We ran DFT-r2SCAN on ScHf2Pd4Si4 (Immm) and found that its states at Fermi level with spin-orbit coupling is 0.46 per eV per atom.

When KPdNpSe3 (Cmcm) is calculated with r²SCAN+rVV10, the states at Fermi level with spin-orbit coupling is 0.55 per eV per atom.